## EuVO4 (europium orthovanadate) [I41/amd]
r2SCAN meta-GGA results
m*_DOS (electrons): 11 m_0
effective DOS Nc (T = 300 K): 9.5e+20 cm⁻³
ΔE to next CB (same spin): 0.00 eV
spin splitting between the conduction band edges: 2.66 eV
effective hole mass: 6.5 m_0
mdh*: 6.2 m_0

## In2LaCa [I4/mmm]
r2SCAN meta-GGA results
spectral width of the hyperbolic regime: 0.00 eV
avg. Im ε_inter for λ from 800 to 2500 nm: 33